Calculated properties

compound & symmetry & method & ΔHf [eV/atom] \\
\hline
Ni5CuAl6 & Cmmm & PBEsol & -0.61 \\